First-principles data

* PtSeTe (space group P3m1, no. 156), (11-20)-oriented surface, thickness t = 9.8 Å: PBEsol mean distance to the nearest neighbour 2.496 Å, distance between the film's outermost nuclei 7.502 Å, shortest distance between two atoms 2.429 Å
* LaNiSi (space group I41md, no. 109), (100)-oriented surface, thickness t = 6.3 Å: r²SCAN surface energy 1.42 J/m²
* L12 Mg3Sn, (111)-oriented surface, thickness t = 7.7 Å: PET-OMAD-S (machine-learned potential) surface energy 0.57 J/m²
* Na2S, film, in (111) orientation,, approximately 11 Å thick: PBE+D3(BJ) electron affinity 1.59 eV
* VNbO4 (space group I41md, no. 109), W_Nb, 25% W substitution: HSE06 net spin moment of the cell 9 μB, largest spin moment on one atom 1.629 μB
* Ta3B2 (space group P4/mbm, no. 127), V_Ta⁰ (12-fold site), 30-atom supercell: LDA density of states within about 0.4 eV of the Fermi level 0.347 states/eV per atom
* PdNi3Si4 (space group Pm, no. 6), Pt_Ni (site 1 of 3), 8.33% Pt substitution: PBE lattice constant a 5.318 Å, lattice constant b 3.411 Å, lattice constant c 5.806 Å, mean distance from the doped site to its 10 nearest neighbours 2.616 Å, change in volume per atom 1.601 %
* YAlSi (space group Cmcm, no. 63), (110)-oriented surface, thickness t = 14.9 Å: LDA density of states within about 0.2 eV of the Fermi level 0.463 states/eV per atom